Compound & Space group & System & Functional & Remark & Result & observed \\
\hline
SnCuO2 & Pm & neutral copper vacancy defect (VCu) (site 1 of 3), supercell size: 24 atoms & WC & doubtful: the average over energy may be far from the value at the Fermi level itself, and can even change the other way & mean density of states in a window of roughly ±0.4 eV centred on EF 0.412 states/eV per atom & - \\
yttrium hexaboride & Pm-3m & neutral boron vacancy defect (VB), supercell size: 28 atoms & PBEsol & - & mean density of states in a window of roughly ±0.4 eV centred on EF 0.153 states/eV per atom & - \\
CuGaAl & F-43m & neutral Cu vacancy, 24-atom cell & PBEsol & - & mean density of states in a window of roughly ±0.4 eV centred on EF 0.312 states/eV per atom & - \\
SnSi3Ge2C2 & Cm & - & PBE & - & mean density of states in a window of roughly ±0.4 eV centred on EF 0.142 states/eV per atom & - \\
Hf2Ti2CN3 & R-3m & neutral nitrogen vacancy defect (VN) (next to 3 Hf and 3 Ti), supercell size: 32 atoms & rSCAN & - & mean density of states in a window of roughly ±0.4 eV centred on EF 0.291 states/eV per atom & - \\
WSi2C3 & P3m1 & nitrogen incorporated on the carbon sublattice (NC) (site 4 of 6), 1 out of 24 & PBE & - & mean density of states in a window of roughly ±0.4 eV centred on EF 0.310 states/eV per atom & - \\
BaFe2Al9 & P6/mmm & - & rSCAN & - & mean density of states in a window of roughly ±0.4 eV centred on EF 0.573 states/eV per atom & - \\
211 MAX phase Nb2AlC & - & neutral native carbon interstitial (C_i), supercell size: 32 atoms & r2SCAN & - & mean density of states in a window of roughly ±0.4 eV centred on EF 0.351 states/eV per atom & - \\
tetragonal lanthanum carbide & - & cerium incorporated on the lanthanum sublattice (CeLa), 1 out of 8 & LAK & doubtful & mean density of states in a window of roughly ±0.4 eV centred on EF 0.577 states/eV per atom & - \\
manganese ditelluride & Pa-3 & - & PBE & - & mean density of states in a window of roughly ±0.4 eV centred on EF 0.720 states/eV per atom; spin polarisation of the electronic states near the Fermi level -20.67 %; max. atomic spin moment ms 3.441 μB & ordered moment 5 μB (cubic, for Mn, 4.2 K) \\
FePdSi4 & R-3m & neutral iron vacancy defect (VFe), supercell size: 24 atoms & LDA (VWN) & - & mean density of states in a window of roughly ±0.4 eV centred on EF 0.377 states/eV per atom & - \\
Nb4S5Se3 & P3m1 & chlorine incorporated on the sulfur sublattice (ClS) (site 4 of 5), 6.67% Cl-doped & PBE+D3(BJ) & doubtful: the average over energy may be far from the value at the Fermi level itself, and can even change the other way & mean density of states in a window of roughly ±0.4 eV centred on EF 0.673 states/eV per atom & - \\
SnSi4CGe4 & Cm & neutral germanium vacancy defect (VGe) (site 4 of 4), supercell size: 30 atoms & r²SCAN+rVV10 & - & mean density of states in a window of roughly ±0.4 eV centred on EF 0.244 states/eV per atom & - \\
TaWMoN3 & R3 & - & r2SCAN & - & mean density of states in a window of roughly ±0.4 eV centred on EF 0.472 states/eV per atom & - \\
VNbO4 & Pmma & neutral oxygen vacancy defect (Va_O) (next to 1 Nb and 2 V), supercell size: 24 atoms & PBE & - & mean density of states in a window of roughly ±0.4 eV centred on EF 0.433 states/eV per atom; spin polarisation of the electronic states near the Fermi level 44.52 %; M_tot per cell 6.344 μB; max. atomic spin moment ms 1.217 μB & - \\
Ti3Nb2N5 & I4/mmm & phosphorus incorporated on the nitrogen sublattice (PN) (next to 6 Ti), 20% P-doped & PBEsol & - & mean density of states in a window of roughly ±0.4 eV centred on EF 0.445 states/eV per atom & - \\
Hf3TiAl2C2 & P3m1 & tungsten incorporated on the titanium sublattice (WTi), 1 out of 4 & PBEsol & - & mean density of states in a window of roughly ±0.4 eV centred on EF 0.343 states/eV per atom & - \\
B1 zirconium monocarbide & - & yttrium incorporated on the zirconium sublattice (YZr), 1 out of 16 & PBE & - & mean density of states in a window of roughly ±0.4 eV centred on EF 0.167 states/eV per atom & - \\
NbMoN2 & P-6m2 & - & PBE & - & mean density of states in a window of roughly ±0.4 eV centred on EF 0.417 states/eV per atom & - \\
RuPt & P-6m2 & - & SCAN & - & mean density of states in a window of roughly ±0.4 eV centred on EF 1.340 states/eV per atom & - \\
Hf4CN3 & Pm-3m & - & LDA & - & mean density of states in a window of roughly ±0.4 eV centred on EF 0.249 states/eV per atom; VRH shear modulus G 193.5 GPa; polycrystalline Young's modulus (Hill) 477.8 GPa; mixing enthalpy with respect to Fm-3m HfC and Fm-3m HfN -43.42 meV atom⁻¹; νH 0.234; aggregate compressional wave velocity VP 6.299 km/s & - \\
NbW3B4 & Amm2 & - & PBE & - & mean density of states in a window of roughly ±0.4 eV centred on EF 0.370 states/eV per atom & - \\
HgBa2CuO4 & P4/mmm & neutral Cu vacancy, 32-atom cell & PBEsol & doubtful & mean density of states in a window of roughly ±0.4 eV centred on EF 0.164 states/eV per atom & - \\
SnSi3C4 & Cm & - & r2SCAN & - & mean density of states in a window of roughly ±0.4 eV centred on EF 0.223 states/eV per atom & - \\
TaNbC & P3m1 & neutral C vacancy, 27-atom cell & PBE & - & mean density of states in a window of roughly ±0.4 eV centred on EF 0.502 states/eV per atom & - \\
RuCu2Al6 & P-3m1 & - & LAK & - & mean density of states in a window of roughly ±0.4 eV centred on EF 0.366 states/eV per atom & - \\
W2TaMo & Ama2 & - & PBE & - & mean density of states in a window of roughly ±0.4 eV centred on EF 0.701 states/eV per atom & - \\
khatyrkite (Al2Cu) & - & neutral aluminum-on-copper antisite (AlCu), supercell size: 24 atoms & MS2 & - & mean density of states in a window of roughly ±0.4 eV centred on EF 0.302 states/eV per atom & - \\
δ-titanium dihydride & Fm-3m & - & r2SCAN & doubtful: the average over energy may be far from the value at the Fermi level itself, and can even change the other way & mean density of states in a window of roughly ±0.4 eV centred on EF 0.445 states/eV per atom & - \\
C15 YIr2 & Fd-3m & - & LAK & - & mean density of states in a window of roughly ±0.4 eV centred on EF 0.746 states/eV per atom & - \\
B20 PtAl & P213 & neutral aluminum vacancy defect (VAl), supercell size: 32 atoms & r2SCAN & doubtful & mean density of states in a window of roughly ±0.4 eV centred on EF 0.320 states/eV per atom & - \\
MoWCo4 & F-43m & neutral molybdenum-on-cobalt antisite (MoCo), supercell size: 24 atoms & PBEsol & - & mean density of states in a window of roughly ±0.4 eV centred on EF 1.482 states/eV per atom & - \\